monoclinic hafnium(IV) oxide, defect pair of N in an interstitial position and H in an interstitial position (N$_{\mathrm{i}}$–H$_{\mathrm{i}}$), spin state with total moment 1 μB for defect charge +1 and 0 μB for defect charge 0, metastable form of the defect at charge +1 by DD-r2SCAN (remark: one charge is never the lowest (negative U); such values missed their lab check) -> photon energy of vertical emission on electron capture at charge +1, if radiative 2.85 eV, vertical optical transition energy for electron ionization at q = 0 6.22 eV